Calculated properties

Task: estimate the DFT-r2SCAN result for an O atom (bonded to 1 In and 3 Zn; 2.99 Å from the defect) at interstitial H (charge -1; as a hydroxyl; nearest metals Zn at 2.5 Å, Zn at 2.5 Å, Zn at 2.6 Å, Zn at 2.6 Å and In at 2.7 Å) in In-Zn-O in the amorphous phase (In:Zn at. ratio 1:2) (remark: not checked against measurements; a learned potential made the glass; it may ionize in a larger cell; metals trap two of the electrons, and in HSE06 such forms are almost never as stable as charge +1; without the cell's charged background, about 0.2 eV higher per unit of positive charge; with the core hole its sign may differ).
Answer: initial-state O 1s binding-energy shift (relative to its element's mean in the defect-free film) 0.32 eV and initial-state O 1s binding-energy shift (relative to the same atom without the defect) -0.14 eV